Task: estimate the GGA-PBEsol result for the band of the skeletal bend at N bonded to two C and Si (mixed with the torsion of CH3 bonded to C; skeletal bend at CH2 bonded to C and N; the lower in wavenumber of 2 such; one mode per cell) at the reacting site before the step O-H* + O-SiH2(NEt2)* → (O)2SiH2* + HNEt2 (earlier: SiH2(NEt2)2 binds at O-H and loses NEt2 as HNEt2) on amorphous InGaZnO₄ surface model (OH coverage = 6.9 nm⁻²) (cell area 1.2 nm²) (remark: not checked against measurements; one small patch, and a learned potential made the glass; rough, from few k-points).
Answer: infrared intensity per cell, sum of the two in-plane polarizations 3.5 km/mol

Task: estimate the r2SCAN ΔSCF on r2SCAN+rVV10 geometries result for an N atom (in C16H40N4Ta, which has no bond to the surface; bonded to 2 C and Ta; one of 2 alike) of reacted Ta(NtBu)(NEt2)3 (turned into C16H40N4Ta (with H from the slab, with no bond to the surface)) on (0001) surface of β-Si₃N₄ with OH and NH coverages of 6.0 and 6.0 nm⁻² (coverage 0.67 × 10¹⁴ cm⁻²) (remark: not checked against measurements; the surface is metastable, as it has a lower form; other products may be lower).
Answer: ΔBE N 1s (ref. N bonded to 2 C and Ta in gaseous Ta(NtBu)(NEt2)3) 1.13 eV, initial-state part of the N 1s shift (relative to N bonded to 2 C and Ta in gaseous Ta(NtBu)(NEt2)3) 1.86 eV and final-state (screening) part of the N 1s shift (relative to N bonded to 2 C and Ta in gaseous Ta(NtBu)(NEt2)3) -0.73 eV

Task: estimate the r2SCAN+rVV10 result for the reaction W-O + H2 → W-H + H-O of one molecule with one W-O bond in a-WO₃ (single typical site, bond length 1.83 Å, target W coordination: 6 O, leaving O coordination: 2 W, bond angle at O: 112°, molecule alongside but not yet reacted) (remark: a learned potential made the glass; its cells are open ones, with large voids).
Answer: interatomic distance from the attacked W center to the leaving-group O 1.83 Å, W(attacked)–H(attacking, from the molecule) distance 3.85 Å, H–H separation between the attacking and transferring atoms of the molecule 0.75 Å and interatomic distance between the departing O and the migrating H 3.61 Å

Task: estimate the harmonic transition-state theory on rev-vdW-DF2 result for the reaction Ir(cod)(Cp)* + O* → Ir(cyclo[CCH2CH2CHCHCH2CH2CH])(Cp)* + OH* on Ir(211) (cod: 1,5-cyclooctadiene) (remark: this method missed its lab check on barriers; an adsorbate's ring lies on the surface, and has nearly left its metal; the barrier may be far too high, as the path may not begin at the reactant's lowest pose).
Answer: log10 of the site-normalized forward rate constant in s⁻¹ at unit coverages, 200 °C -11.0, log10 of the site-normalized forward rate constant in s⁻¹ at unit coverages, 300 °C -6.8 and log10 of the site-normalized forward rate constant in s⁻¹ at unit coverages, 400 °C -3.9

Q: What does LDA on r2SCAN+rVV10 geometries give for a free-standing (101) film of 3 cation layers cut from monoclinic (P21/c) HfO2 (bare) (remark: not checked against measurements; the film left that phase as it relaxed, and what it became depends on the search)?
A: The slab energy in excess of the bulk crystal divided by the total area of both surfaces is 1.499 J/m2 and the ΔE vs. bulk monoclinic (P21/c) is 1273.1 meV per cation.

Q: What does HSE06 hybrid DFT give for Pt replacing Zr in baddeleyite (ZrO₂) (total magnetization (μB): 1 for q = +1, 0 for q = 0)?
A: The mass-weighted displacement ΔQ between charge states +1 and 0 is 2.13 amu^½ Å and the ΔR_max between charge states +1 and 0 is 0.15 Å.

Task: estimate the r2SCAN molecular dynamics result for a recoiling Si atom in O2 Si1 (α-quartz type, 4-fold O coordination, 180 atoms per supercell, 0 K, a single 46.9 eV knock-on event about 3° off [0001], at 42° to the vector to a bonded atom, aimed 0.9 Å wide of the O atom 4.3 Å downrange).
Answer: t(E_pot,max) 73.8 fs, recoil atom displacement at peak potential energy 5.61 Å, d_min(O–O) reached in the cell 1.32 Å, minimum O–Si pair separation r_min attained in the simulation box 1.26 Å and d_min(Si–Si) reached in the cell 1.83 Å

Q: What does r2SCAN+rVV10 give for the reaction Ge-O + HBr → Ge-Br + H-O of one molecule with one Ge-O bond in a-GeO₂ (single typical site: bond length 1.76 Å, Ge under attack with 4 O neighbors, departing O with 2 Ge neighbors and a bond angle of 116°) (remark: barely checked against measurements; a learned potential made the glass; probably about 0.2 eV too low, to judge by coupled cluster on molecules; the highest of 2 saddles; the attacked bond doesn't fully break)?
A: The TS energy (relative to the isolated molecule and bare glass) is 0.50 eV and the E_a (from the molecule's lowest state next to the bond) is 0.56 eV.